PET-OMAD-S (machine-learned potential) predicts that Ba8Ir4AlGa3 (space group R3m, #160) has a mixing energy relative to Ba2IrAl and Ba2IrGa in the R3m structure of -0.528 meV/atom. PET-OMAD-S (machine-learned potential) predicts that Ba8Ir4Al3Ga (space group R3m, #160) has a mixing energy relative to Ba2IrAl and Ba2IrGa in the R3m structure of -0.428 meV/atom.